## beta-silicon nitride (P6₃/m, No. 176), germanium dopant on a silicon site complexed with a carbon dopant on a silicon site, most favourable atomic arrangement for each defect charge
HSE06 results
remark: not checked against measurements
formation energy relative to the unstrained crystal at -1.5% hydrostatic volume strain, defect charge 0: -179 meV
formation energy relative to the unstrained crystal at +1.5% hydrostatic volume strain, defect charge 0: 172 meV
formation enthalpy change of the defect in charge state 0 with -2% equibiaxial strain in the (001) plane: -384 meV
formation enthalpy change of the defect in charge state 0 with +2% equibiaxial strain in the (001) plane: 330 meV
change in defect formation energy at -1% strain under uniaxial stress along [100] for charge state 0, most favorable orientation: -65 meV
change in defect formation energy at +1% strain under uniaxial stress along [100] for charge state 0, most favorable orientation: 38 meV

## reaction H2* → 2 H* on Al-terminated Al3Ta(110) precovered with 3.6 N(CH3)2 per nm², in-plane cell area 1.4 nm²
RPBE//rev-vdW-DF2 results
remark: the saddle is mainly another motion than the bond's breaking
activation energy from the adsorbed reactant: 1.07 eV
E_a,rev (from separately adsorbed products): 1.39 eV
energy of the activated complex relative to the reactant in the gas phase: 1.07 eV

## N vacancy near the interface of a Si₃N₄ layer on the polar faces of Al₀.₂₅Ga₀.₇₅N, 1.4 Å deep in Al₀.₂₅Ga₀.₇₅N, measured from interface 1 (metal-polar (0001) face of Al₀.₂₅Ga₀.₇₅N against Si₃N₄), 4 Ga neighbours
HSE06 results
remark: one site in one model; shallow levels aren't counted
thermodynamically stable charge state for E_F at the Al₀.₂₅Ga₀.₇₅N valence band maximum: 3 e
lowest-energy charge state with the Fermi level at the Al₀.₂₅Ga₀.₇₅N CBM: -1 e

## cleavage of the Si-O bond in Si(C₆H₅)(OH)₂-OSiH₃ by aqueous HF₂⁻, a cluster model for low-k dielectrics and silane monolayers, plus 3 explicit H2O, etchant conc. 1 M, proceeding associatively
ωB97M-V/SMD//B3LYP-D4 results
remark: this method missed its lab check; in ωB97M-V/SMD it lies below a neighboring minimum, so is no barrier from that side
G(TS2) − G(separated reactants) for H transfer at 25 °C: 30.6 kJ/mol

## Ru(0001), with a quarter layer of O in hcp hollows (2×2), F atom (bonded to 2 Ru of the surface) of the adsorbed product of the step WF6 → WF5* + F*, coverage 0.99 per nm²
PBEsol ΔSCF on r²SCAN+rVV10 geometries results
remark: not checked against measurements; the product may have lower forms
F 1s binding energy shift relative to F bonded to W in gas-phase WF₆ (work function of the adsorbate-free surface added): -5.08 eV

## hydroxylated (-111) surface of monoclinic HfO₂ with 2.3 terminal OH/nm² and 2.3 bridging OH/nm², band of the Hf-Cl stretch of Cl bonded to Hf (mixed with the skeletal bend at Hf bonded to two Cl and three O; 2 modes per cell) at the reacting site before the step (O)2HfCl2* + H2O → (O)2HfCl(OH)* + HCl (earlier: HfCl4 binds at O-H and loses Cl as HCl, then the grafted group loses Cl as HCl to another O-H), in-plane cell area of 1.3 nm²
r²SCAN+rVV10 results
remark: such values missed their lab check in r2SCAN+rVV10; less sure, as it couples to atoms that were held
intensity-weighted centroid of the harmonic frequencies: 386 cm⁻¹
harmonic wavenumber after deuteration (H → D): 386 cm⁻¹

## AlN:Be,Ti (16.7 and 16.7 cat%, respectively), layered hexagonal structure with the layers fixed flat, zero stress, one Al₃₂Be₈Ti₈N₄₈ special quasirandom structure (SQS)
PBEsol results
remark: not checked against measurements
a-axis lattice parameter: 3.270 Å
unit-cell edge c: 4.194 Å

## bare (-111) surface of monoclinic ZrO₂, reaction ZnEt2 → ZnEt* + Et* (dissociative adsorption), in-plane supercell area of 1.33 nm²
transition-state theory on rev-vdW-DF2//r²SCAN+rVV10 results
remark: r2SCAN+rVV10 missed its lab check on barriers; a lower path may exist; the saddle may be that of another motion
base-10 log of the elementary-step rate constant, in s⁻¹, from the adsorbed initial state at 100 °C: 4.4
base-10 log of the elementary-step rate constant, in s⁻¹, from the adsorbed initial state at 200 °C: 6.3
base-10 log of the elementary-step rate constant, in s⁻¹, from the adsorbed initial state at 300 °C: 7.4
base-10 log of the elementary-step rate constant, in s⁻¹, from the adsorbed initial state at 400 °C: 8.3